DFT results

tetragonal Tl₃CoCl₅ [I4/mcm]
functional: r2SCAN+rVV10
largest atomic spin magnetic moment: 2.531 μB

tetragonal ordered W₀.₅Mo₀.₅Ge₂(110) [P4/mmm], t_film = 4.7 Å
functional: PBEsol+DMFT
largest lasting magnetic moment of any d shell in the paramagnetic regime: 0.234 μB
largest instantaneous d-electron local moment: 1.811 μB
effective mass enhancement: 1.081

rhombohedral chromium disulfide (CrS₂) [R3m], nanosheet, 1L
functional: HSE06+D3
E_vac − E_VBM: 6.2 eV

cubic TiVRhGa [F4̄3m], Rh-site Ag, 1 out of 8
functional: r²SCAN
a-axis length: 6.161 Å
avg. dopant–NN distance (8 neighbors): 2.697 Å
ΔV_atom/V_atom: 1.441 %

cubic ZrAu₂Ga(110) [Fm3̄m], t_film = 4.6 Å
functional: r²SCAN
mean nearest-neighbour (NN) spacing: 2.796 Å
film thickness measured between the outermost atomic centers: 2.818 Å
minimum nearest-neighbour distance: 2.737 Å

monoclinic Ba₂CaIn₂Sb₄(010) [C2/m], t_film = 10.2 Å
functional: rev-vdW-DF2
calculated band gap: 0.0 eV

tetragonal Sr₂Fe₂OSe₂F₂ [I4/mmm]
functional: HSE06
near-Fermi-level density of states (DOS, window half-width ≈ 0.4 eV): 0.000 states/eV per atom
largest atomic spin magnetic moment: 3.490 μB

orthorhombic EuZn₂SiGe [Cmcm]
functional: r²SCAN
remark: doubtful: it includes the strain energy of another functional's geometry
ΔE_mix vs. I4/mmm EuZn₂Si₂ and I4/mmm EuZn₂Ge₂: 1.191 meV/atom

orthorhombic TiRu₆Si₅ [Cmmm]
functional: PET-OMat-S (machine-learned potential)
remark: without LO-TO splitting
highest phonon wavenumber at q = 0 (without LO–TO splitting): 461 1/cm

hexagonal InGaS₃ [P6₁], S-site Cl (site 2 of 3), 1 out of 18
functional: PET-OMat-S (machine-learned potential)
substitution energy: -0.2 eV

PtNi5Al6 [Cmmm]
functional: HISS
near-Fermi-level density of states (DOS, window half-width ≈ 0.4 eV): 0.283 states/eV per atom

orthorhombic Mg₆In₂Ga [Immm]
functional: LDA
remark: doubtful: it includes the strain energy of another functional's geometry
formation energy from the elements: -0.1 eV atom⁻¹

tetragonal Ti₂VC₃ [I4/mmm]
functional: GFN1-xTB (tight binding)
bulk elastic modulus: 261 GPa

In6AlP4As3 [Cm], neutral In vacancy (site 5 of 6), 42-atom cell
functional: PBEsol
remark: doubtful: the moment doesn't fit the electron count, so bands are partly filled on this k-mesh
calculated HOMO-LUMO energy gap ΔE_HL: 0.000 eV

cubic manganese aluminum (MnAl) [Pm3̄m], Al-site Co, 1 out of 16
functional: HSE06
remark: doubtful: it includes the strain energy of another functional's geometry
substitution energy: -1.1 eV

In2GaAlSb4 [P-4m2], B substituting for Ga, 1 in 4
functional: PET-OMAD-S (machine-learned potential)
substitution energy: 1.8 eV

RbAuC2 [P4/mmm], Na substituting for Rb, 1 in 8
functional: PBEsol
substitution energy: 0.6 eV

monoclinic La₈AgGa₂ [C2/m]
functional: r²SCAN
average volume per atom: 31 Å³/atom

Nb₂IrAl₃, (101̄0) slab, ≈9-Å-thick layer with the outermost Al substituted by Co, indices in the ordered crystal's lattice basis
functional: HISS
calculated band gap: 0.0 eV

corundum-type divanadium trioxide, vanadium-site Mn, 6.25% Mn-doped
functional: r²SCAN
near-Fermi-level density of states (DOS, window half-width ≈ 0.4 eV): 0.451 states/eV per atom
spin polarization near the Fermi level: 99.30 %
net spin magnetization integrated over the cell: 34 μB
largest atomic spin magnetic moment: 4.039 μB

tetragonal NaTaN₂ [I4̄2d], neutral Na vacancy, 32 atoms per supercell, pure elements as reference
functional: HSE06
remark: doubtful: it includes the strain energy of another functional's geometry
formation enthalpy: 3.9 eV

Fe₅Ni₆Ge, (001) slab, ≈10-Å-thick layer with the outermost Fe substituted by Mn, indices in the ordered crystal's lattice basis
functional: r²SCAN
near-Fermi-level density of states (DOS, window half-width ≈ 0.2 eV): 0.594 states/eV per atom
spin polarization near the Fermi level: -51.02 %
largest atomic spin magnetic moment: 4.169 μB

Cs5CuBi2 [R-3m], (11-20) surface, 16.1 Å film
functional: HSE06
mean nearest-neighbour (NN) spacing: 3.348 Å
film thickness measured between the outermost atomic centers: 14.27 Å
minimum nearest-neighbour distance: 2.592 Å

NbAs [I41md], Cd substituting for Nb, 1 in 18
functional: SevenNet-0+D3(BJ) (machine-learned potential)
substitution energy: 2.5 eV

monoclinic CaLaCuTe₃ [P2₁/m]
functional: HSE06
average volume per atom: 32 Å³/atom

La₃AuZn₂, (110) slab, ~8 Å thick, outermost Au replaced by Ag
functional: PBEsol
mean nearest-neighbour (NN) spacing: 3.129 Å
geometric thickness (center to center of the outermost atoms): 5.208 Å
distance from a substituted site to the nearest host atom in the film: 3.133 Å

hexagonal Ag₃Cu(112̄0) [P6̄m2], t_film = 8.4 Å
functional: PBEsol
surface formation energy: 1.2 J m⁻²

delta-Al₃Ni₂, Al-site Pb (11-fold site), 1 out of 18
functional: r²SCAN
a-axis length: 4.026 Å
c-axis lattice parameter: 4.928 Å
avg. dopant–NN distance (11 neighbors): 2.785 Å
ΔV_atom/V_atom: 2.386 %

monoclinic Sc₃Cu₆Ga₅ [C2/m], neutral native Sc interstitial, 28 atoms per supercell, pure elements as reference
functional: r2SCAN+SOC
remark: doubtful: it includes the strain energy of another functional's geometry
formation enthalpy: 1.0 eV

BaTlSb [P63mc]
functional: HSE06
calculated band gap: 1.1 eV

trigonal Y₂HfN₃ [P3̄m1], neutral C at an interstitial site, 24-atom simulation cell
functional: HSE06
near-Fermi-level density of states (DOS, window half-width ≈ 0.4 eV): 0.134 states/eV per atom

trigonal Mg₆PtGa₂ [P31m], Mg-site Sn (13-fold site), 1 out of 36
functional: PBEsol
near-Fermi-level density of states (DOS, window half-width ≈ 0.4 eV): 0.361 states/eV per atom